Computed values

crystal	system	method	remark	result
HCOOH* → COOH* + H* step on an Ru(0001) slab with 1.3 chd per nm² already adsorbed	1.59 nm² cell, chd: 1,3-cyclohexadiene	harmonic transition-state theory on optB88-vdW//rev-vdW-DF2	the same calculation in rev-vdW-DF2 missed its lab check on clean surfaces' barriers; the search may have missed a lower arrangement of the layer; any barrier to entering the layer is left out	log10 of the reactive sticking coefficient at 300 °C, neglecting site blocking by the layer 0.0
O dangling bond (backed by one Si) with added F near the interface of SiO2 on Si(001) (model 2)	depth in a-SiO2 = 3.8 Å, relative to interface 2	HSE06	one site in one model; its depth differs with its charge; the site was built around H, so may be tight; a lower structure may be missing; the passivant doesn't stay bonded at the defect; the defect moves or rebonds away from this site; not checked against measurements	E(products) − E(reactants) for passivation by atom exchange with molecular F2, with εF at silicon midgap -1.91 eV; reaction energy ΔE of defect + HF → passivated defect + 1/2 H2 (Fermi level at Si midgap, negative when exothermic) 0.99 eV
wurtzite Zn0.67Mg0.33O(0001) thin-film capacitor with its top and bottom Cu(111) electrodes shorted together	single-domain film of 8 cation layers, minority cations ordered in zigzag chains, sharp interfaces, fcc Cu electrodes strained to the film lattice	r2SCAN+rVV10	the same calculation in HSE06 missed its lab check; a band edge is near the Fermi level in r2SCAN+rVV10, so carriers may spill into the film	electron injection barrier at the electrode from which the polarization points away 0.21 eV; electron barrier height for polarization directed toward the interface 0.51 eV; hole barrier Φh at the interface with negative bound polarization charge 1.93 eV; p-type SBH (polarization into the interface) 1.62 eV
conversion of surface-bound CH3OH to surface-bound CH2OH and one H adatom on Mo(321) with acac preadsorbed at an areal density of 1.8 nm⁻²	1.67 nm² cell, acac: acetylacetonate	harmonic transition-state theory on r2SCAN+rVV10//rev-vdW-DF2	the same calculation in rev-vdW-DF2 missed its lab check on clean surfaces' barriers; the layer has a lower arrangement that the search missed	log10 of the forward rate coefficient in s⁻¹ at 200 °C 5.9; log10 of the forward rate coefficient in s⁻¹ at 300 °C 7.0; log10 of the forward rate coefficient in s⁻¹ at 400 °C 7.8; log10 of the site-normalized backward rate constant in s⁻¹ at unit coverages, 300 °C -0.9
amorphous In-Ga oxide (In:Ga = 1:5)	O atom (bonded to 1 In and 2 Ga; 1.62 Å from the defect) at interstitial H (charge -1; as a hydroxyl; nearest metals Ga at 2.2 Å, Ga at 2.4 Å, In at 2.7 Å, In at 3.0 Å and Ga at 3.2 Å)	r²SCAN	such values missed their lab check; a learned potential made the glass; metals trap two of the electrons, and in HSE06 such forms are almost never as stable as charge +1; includes a lasting rearrangement of the glass	oxygen-17 quadrupolar coupling C_Q 3.57 MHz; asymmetry parameter η of the electric field gradient tensor 0.58
gas-phase protolysis Ti(N(CH3)2)2Cl2 + CH3OH → Ti(N(CH3)2)2(CH3O)Cl + HCl	-	ωB97M-V//ωB97X-D3(BJ)	this method missed its lab check on transition metals' reaction enthalpies	ΔrH(298 K) 16.0 kJ/mol; molar Gibbs energy change on reaction at 100 °C and a pressure of 1 bar 23.0 kJ/mol; molar Gibbs energy change on reaction at 200 °C and a pressure of 1 bar 25.4 kJ/mol; molar Gibbs energy change on reaction at 300 °C and a pressure of 1 bar 27.8 kJ/mol; molar Gibbs energy change on reaction at 400 °C and a pressure of 1 bar 30.2 kJ/mol
GaMe3 adsorbed on GaN(0001), with three Cl for every four top Ga atoms	coverage 0.95 per nm², reacted: split into GaC2H6Cl (with Cl from the surface, unbound) and CH3 (on Ga), 1 Ga-C bond opened	rev-vdW-DF2//r2SCAN+rVV10	not checked against measurements; the slab has an unscreened polarization field; other products may be lower	ΔE_ads, reactive, from the gas phase (exothermic < 0) -0.80 eV
ferroelectric orthorhombic hafnium dioxide	(La_Hf + V_O) complex, ground-state configuration in each charge state	r²SCAN	the supercell may bias an open shell's anisotropy; not checked against measurements	minimum principal component of the elastic dipole tensor for q = 0 (positive = expansive) 9.9 eV; P2 (q = 0), elastic dipole tensor eigenvalue with P1 ≤ P2 ≤ P3 (positive for expansion) 12.3 eV; largest principal value of the elastic dipole tensor in charge state 0 (positive for lattice expansion) 14.3 eV